Simulation summary

Calculations on an S atom (in F3S; bonded to 3 F, and to O of the surface) of reacted SF6 (split into F3S (on O) and 3 × F (on Mo)) on Mo(110) slab with a p(2×1) array of O adatoms in threefold-coordinated hollows (½ monolayer) (surface coverage 0.89 nm⁻²) with r2SCAN ΔSCF on r2SCAN+rVV10 geometries (remark: its lab check passed, but had no case like this; other products may be lower) yield a S 2p3/2 core-electron binding energy (CEBE) from E_F on a scale anchored to one measured line of 168.21 eV. Calculations on an S atom (in F3S; bonded to 3 F, and to Ru of the surface) of reacted SF6 (split into F3S (on Ru) and 3 × F (on Ru)) on pristine Ru(0001) (surface coverage 0.99 nm⁻²) with RPBE ΔSCF on r2SCAN+rVV10 geometries (remark: its lab check passed, but had no case like this; other products may be lower) yield a S 2p3/2 core-electron binding energy (CEBE) from E_F on a scale anchored to one measured line of 167.00 eV. With RPBE ΔSCF on r2SCAN+rVV10 geometries, we obtain for an S atom (in F2S; bonded to 2 F, and to O and Ir of the surface) of reacted SF4 (split into F2OS (with O from the slab, on Ir) and 2 × F (on Ir)) on Ir(111) with a quarter monolayer of O adsorbed at fcc hollows in a (2×2) pattern (surface coverage 0.98 nm⁻²) (remark: its lab check passed, but had no case like this; other products may be lower) a S 2p3/2 core-electron binding energy (CEBE) from E_F on a scale anchored to one measured line of 167.29 eV. Calculations on an S atom (in C2H7HfO2S; bonded to H and Hf; accepting an H bond from O) of the adsorbed product of the step O-Hf(OMe)3* + H2S → O-Hf(OMe)2(SH)* + MeOH (earlier: Hf(OMe)4 monomer binds at O-H and loses OMe as MeOH) on α-cristobalite SiO2(101) with 4.9 single silanols per nm² (coverage 0.61 per nm²) with PBEsol ΔSCF on r2SCAN+rVV10 geometries (remark: its lab check passed, but had no case like this; the product may have lower forms) yield an E_B(S 2p3/2) (adsorbate-free surface E_vac = 0, calibrated to one experimental line) of 168.05 eV.